trigonal CoAs2O6 (P-31m, #162); PBEsol+DMFT (remark: not the ground state); largest lasting moment of a d shell in the paramagnet: 2.896 μB; largest instantaneous moment of a d shell: 2.917 μB
FePt4 (I4/m), (100) surface, 9.2 Å film; PBEsol+DMFT; largest lasting moment of a d shell in the paramagnet: 2.983 μB; largest instantaneous moment of a d shell: 3.103 μB
trigonal CrLiCs2I6 (P-3m1, #164), neutral point defect O_i, 30-atom supercell; PBEsol+DMFT; largest lasting moment of a d shell in the paramagnet: 3.649 μB; largest instantaneous moment of a d shell: 3.814 μB
orthorhombic Co2IrCr (Cmcm, #63), (0 0 1) slab, slab thickness = 4.0 Å; PBEsol+DMFT; largest lasting moment of a d shell in the paramagnet: 1.083 μB; largest instantaneous moment of a d shell: 2.441 μB; mass enhancement of the quasiparticles: 1.883
hexagonal ordered MnAs0.5Sb0.5 (P-6m2, #187); PBEsol+DMFT; largest lasting moment of a d shell in the paramagnet: 3.362 μB; largest instantaneous moment of a d shell: 3.546 μB
orthorhombic CoVAs (Pnma, #62); PBEsol+DMFT; largest lasting moment of a d shell in the paramagnet: 0.735 μB; largest instantaneous moment of a d shell: 2.028 μB; mass enhancement of the quasiparticles: 1.805
rhombohedral FeCr3Nb2 (R-3m, #166), point defect Ti_Nb, 1 out of 8; PBEsol+DMFT; largest lasting moment of a d shell in the paramagnet: 0.788 μB; largest instantaneous moment of a d shell: 2.020 μB
TiCo6Al (P4/mmm); PBEsol+DMFT; largest lasting moment of a d shell in the paramagnet: 0.676 μB; largest instantaneous moment of a d shell: 1.610 μB
MnFeAl4 (P4/mmm), (101) surface, 5.6 Å film; PBEsol+DMFT; largest lasting moment of a d shell in the paramagnet: 2.916 μB; largest instantaneous moment of a d shell: 3.207 μB
orthorhombic NiRh2 (Pmmn, #59), (0 1 0) slab, slab thickness = 9.2 Å; PBEsol+DMFT; largest lasting moment of a d shell in the paramagnet: 0.464 μB; largest instantaneous moment of a d shell: 1.332 μB; mass enhancement of the quasiparticles: 1.639
tetragonal CuPtCo (P4mm, #99); PBEsol+DMFT; largest lasting moment of a d shell in the paramagnet: 1.472 μB; largest instantaneous moment of a d shell: 1.824 μB; mass enhancement of the quasiparticles: 3.489
tetragonal Pt3Co (I4/mmm, #139); PBEsol+DMFT; largest lasting moment of a d shell in the paramagnet: 1.655 μB; largest instantaneous moment of a d shell: 1.931 μB; mass enhancement of the quasiparticles: 3.170
monoclinic CoI3 (C2/m, #12); PBEsol+DMFT; largest lasting moment of a d shell in the paramagnet: 0.060 μB; largest instantaneous moment of a d shell: 1.292 μB
monoclinic Co3Rh2Ru2 (Cm, #8); PBEsol+DMFT; largest lasting moment of a d shell in the paramagnet: 0.897 μB; largest instantaneous moment of a d shell: 1.687 μB; mass enhancement of the quasiparticles: 1.949
monoclinic CrCoO4 (C2/c, #15); PBEsol+DMFT; largest lasting moment of a d shell in the paramagnet: 2.758 μB; largest instantaneous moment of a d shell: 2.815 μB
tetragonal GaFeMn2 (P4/mmm, #123); PBEsol+DMFT; largest lasting moment of a d shell in the paramagnet: 2.062 μB; largest instantaneous moment of a d shell: 2.728 μB
Co3PtPd2 (C2/m), (100) surface, 5.5 Å film; PBEsol+DMFT; largest lasting moment of a d shell in the paramagnet: 1.905 μB; largest instantaneous moment of a d shell: 1.992 μB
monoclinic Nb8BC3 (C2/m, #12); PBEsol+DMFT; largest lasting moment of a d shell in the paramagnet: 0.081 μB; largest instantaneous moment of a d shell: 1.694 μB; mass enhancement of the quasiparticles: 1.079
Mg2Ni3As (P63/mmc), (10-10) surface, 4.3 Å film; PBEsol+DMFT; largest lasting moment of a d shell in the paramagnet: 0.153 μB; largest instantaneous moment of a d shell: 0.943 μB; mass enhancement of the quasiparticles: 1.393
tetragonal Co3Si (I4/mmm, #139); PBEsol+DMFT; largest lasting moment of a d shell in the paramagnet: 0.510 μB; largest instantaneous moment of a d shell: 1.487 μB
Ba2NiO4 (I4/mmm), K substituting for Ba, 10% K; PBEsol+DMFT; largest lasting moment of a d shell in the paramagnet: 0.221 μB; largest instantaneous moment of a d shell: 1.256 μB
VSe2 (P63/mmc); PBEsol+DMFT; largest lasting moment of a d shell in the paramagnet: 0.660 μB; largest instantaneous moment of a d shell: 1.951 μB
La3Fe2B2N3 (I4/mmm); PBEsol+DMFT; largest lasting moment of a d shell in the paramagnet: 1.493 μB; largest instantaneous moment of a d shell: 2.232 μB; mass enhancement of the quasiparticles: 3.855
orthorhombic MnZn2PN4 (Fmm2, #42), point defect Al_Zn, 1 out of 8; PBEsol+DMFT; largest lasting moment of a d shell in the paramagnet: 4.348 μB; largest instantaneous moment of a d shell: 4.422 μB
tetragonal NiPdFe (I4mm, #107), neutral point defect V_Fe, 27-atom supercell; PBEsol+DMFT; largest lasting moment of a d shell in the paramagnet: 2.764 μB; largest instantaneous moment of a d shell: 2.914 μB
bcc V; PBEsol+DMFT; largest lasting moment of a d shell in the paramagnet: 0.340 μB; largest instantaneous moment of a d shell: 1.930 μB; mass enhancement of the quasiparticles: 1.355
orthorhombic InNi2Te (Pbcm, #57), (1 0 0) slab, slab thickness = 7.9 Å; PBEsol+DMFT; largest lasting moment of a d shell in the paramagnet: 0.121 μB; largest instantaneous moment of a d shell: 0.968 μB; mass enhancement of the quasiparticles: 1.401
ZrTiGe4O12 (C2); PBEsol+DMFT; largest lasting moment of a d shell in the paramagnet: 0.042 μB; largest instantaneous moment of a d shell: 1.167 μB
Y2CrPt3Si4 (P-4m2), neutral Y-on-Pt antisite (4-fold site), 30-atom cell; PBEsol+DMFT; largest lasting moment of a d shell in the paramagnet: 3.193 μB; largest instantaneous moment of a d shell: 3.499 μB
rhombohedral Ni3Fe5 (R3m, #160), point defect Mo_Fe (site 2 of 5), doped with 20% molybdenum; PBEsol+DMFT; largest lasting moment of a d shell in the paramagnet: 2.001 μB; largest instantaneous moment of a d shell: 2.483 μB
MnGe2 (I4/mcm); PBEsol+DMFT; largest lasting moment of a d shell in the paramagnet: 1.173 μB; largest instantaneous moment of a d shell: 2.202 μB
Hf6MnAs2 (P-62m), Si substituting for As, 1 in 6; PBEsol+DMFT; largest lasting moment of a d shell in the paramagnet: 0.784 μB; largest instantaneous moment of a d shell: 2.107 μB